Simulation summary

gaseous BMe2(dmae)⁺, doublet, in loosely held pieces, cation of: (2-dimethylaminoethoxy)dimethylborane by ωB97X-D3(BJ) -> Hirshfeld charge on the B atom 0.26 e, Hirshfeld spin population on the B atom 0.02